Calculated properties

Crystal	System	Functional	Remark	ΔE$_{TS}$ vs. DB⁰ + H$_2$S(g) [eV]
SiO$_2$ on Si$_{0.75}$Ge$_{0.25}$(110) pseudomorphic to Si	Si dangling bond (backed by three Si, a centre of the Pb family) near the interface, 0.9 Å into the Si0.75Ge0.25 from interface 1, total charge 0, reaction: Si• + H2S → Si-SH + H	RPBE	one path at one site in one model; the bonds that change differ from those named; the released atom ends up bonded, not free; not checked against measurements	1.65
Ga dangling bond back-bonded to three N atoms near the interface of SiO$_2$ on the polar faces of Al$_{0.25}$Ga$_{0.75}$N	0.6 Å into the Al0.25Ga0.75N from interface 1, the metal face, (0001), of Al0.25Ga0.75N against SiO2, total charge 0, reaction: among the atoms of Ga• + H2S, a step that breaks Ga-O and S-H and forms Al-S, Ga-O and O-H	HSE06	one path at one site in one model; a more direct path may be much lower; more than one step, with one saddle converged; not checked against measurements	1.11